First-principles data

Q: What does r2SCAN+U give for Co7TaO12 in P1, #1?
A: The ρ is 6.66 g cm⁻³ and the energy relative to competing phases is 142 meV/atom.